Simulation summary

crystal, space group, case, theory, E_surf [J/m2]
K4BaOC2N4 (010), C2/m, -, r2SCAN meta-GGA, 0.2
TlAg2AlS4, I-4, (110) surface, r2SCAN+rVV10, 0.6